DFT results

## Ag<sub>2</sub>AuPSe<sub>4</sub> (space group Pmn2<sub>1</sub>, No. 31), (120) surface
r2SCAN results
remark: perhaps lowered by a distortion
surface energy: 0.2 J/m2